B3LYP predicts that Cs2GeCl3Br in I4mm, no. 107 has a theoretical energy band gap of 2.86 eV. PET-OMAD-S (machine-learned potential) gives Zr2Ti2C3 in C2/m (remark: without LO-TO splitting) a highest Γ-point phonon frequency of 633 1/cm. PBEsol predicts that FeZr2Ga2 in P4/mbm, no. 127 (constrained to the FeTi2Ga2 lattice) has a theoretical energy band gap of 0.00 eV. HSE06+D3 gives Ca2PbCl6 in P-31c a V/N of 29.7 A^3/atom. PBEsol predicts that ordered YP0.2As0.8 in Immm, no. 71 ((001) in-plane biaxial strain of +2.4%) has a V/N of 24.1 A^3/atom. r2SCAN predicts that Mg2Nb2Sc in I4/mmm, no. 139 (constrained to the Mg2Hf2Sc lattice) has a D(E) averaged from about 0.2 eV below to about 0.2 eV above EF of 0.711 states/eV per atom, a Voigt–Reuss–Hill shear modulus of 30.57 GPa, a VRH Young's modulus of 76.65 GPa, an elastic constant C11 of 112.6 GPa, an elastic constant C12 of 8.43 GPa and an elastic constant C13 of 44.52 GPa. r2SCAN predicts that Zr2CrAu in P4/mmm, no. 123 has an incompressibility of 145 GPa. LDA (VWN) gives NiIn4Ag in P4/mmm a D(E) averaged from about 0.2 eV below to about 0.2 eV above EF of 0.420 states/eV per atom.